First-principles data

methylated amorphous SiO2 (a model of SiOCH), with 2.8 Si-CH3 and 1.4 OH per nm², WF6 adsorbed, 1.45 nm² cell, gas at 10 Pa | transition-state theory on optB88-vdW//r2SCAN+rVV10 (remark: not checked against measurements; one patch of a glass that a learned potential made; the slab may have a lower form) | log10 of the equilibrium fractional coverage by the intact molecule, ignoring reactions (250 °C): -6.6